First-principles data

Calculations on an O atom (bonded to 1 In and 3 Zn; 2.94 Å from the defect) at an O vacancy (charge +2; the missing O was bonded to 1 In and 3 Zn; nearest metals Zn at 1.7 Å, Zn at 1.9 Å, Zn at 2.5 Å, In at 2.7 Å and Zn at 3.3 Å) in non-crystalline In-Zn oxide of metal composition In:Zn = 1:5 with HSE06 on r2SCAN geometries (remark: such values missed their lab check; a learned potential made the glass; includes a lasting rearrangement of the glass) yield a C_Q(¹⁷O) of 2.63 MHz.

With r2SCAN on HSE06 geometries, we obtain for F on O's site next to Si on Hf's site in HfSiO4 (space group I41/amd) (charge +2, spin 1/2, about C1 symmetry, nucleus: Si with 5 O at 1.69 to 1.93 Å and 1 Si at 2.52 Å, part of the defect, 3.15 Å from the atom with the most spin) a Voronoi spin population of the atom of -0.002 electrons.

With r²SCAN, we obtain for an O atom (bonded to 3 Ga; 2.49 Å from the defect) at an O vacancy holding one H (charge +1; as H on metal; the missing O was bonded to 3 Ga; nearest metals Ga at 1.8 Å, Ga at 2.1 Å, Ga at 2.4 Å, Ga at 3.2 Å and Ga at 3.5 Å) in amorphous Ga2O3 (remark: such values missed their lab check; a learned potential made the glass) a C_Q(¹⁷O) of 6.53 MHz and an asymmetry ηQ of the quadrupole coupling tensor of 0.41.

Calculations on monoclinic (P21/c) HfO2 with Ca on 6.25% of the cation sites and W on 6.25% of the cation sites (stress-free, one quasi-random Hf28Ca2W2O64 cell) with LDA (remark: not checked against measurements) yield a shortest pseudocubic lattice parameter of 5.055 angstrom, a middle pseudocubic lattice parameter of 5.149 angstrom and a longest pseudocubic lattice parameter of 5.208 angstrom.